DFT results

At the r2SCAN + T-matrix and Boltzmann transport level, K replacing Zn in ZnO (zinc oxide) (defect charge -1, concentration 1e20 cm⁻³, carrier-phonon scattering not included) (remark: this method missed its lab check on dopants that give free carriers) shows a mean phonon-defect scattering rate at 1.5 THz (mass perturbation only) of 0.14 ns⁻¹, a mean phonon-defect scattering rate at 2 THz (mass perturbation only) of 0.46 ns⁻¹, a mean phonon-defect scattering rate at 3 THz (mass perturbation only) of 5.2 ns⁻¹ and a mean phonon-defect scattering rate at 4 THz (mass perturbation only) of 13 ns⁻¹. At the DD-r2SCAN level, N on O's site next to a vacancy of O in theta-Al2O3 in C2/m (in the lowest form on its migration path) (remark: a rival form or path lies close; not checked against measurements) shows a relaxation volume ΔV_rel of the -1 charge state, Fermi energy at the valence band edge of 1.6 Å³ and a relaxation volume for q = -1, EF at the CBM of -5.6 Å³.